According to DFT (PBEsol), La_{C} in diamond (C) (neutral, 1 unpaired electron) (remark: rough, as its electronic state depends on the k-points; the force constants are rough; sensitive to a small gap between the defect's levels) has an on-site force constant of La (softest direction) of 29.8 eV/Å², an on-site force constant of La (intermediate direction) of 29.8 eV/Å² and an on-site force constant of La (stiffest direction) of 52.1 eV/Å².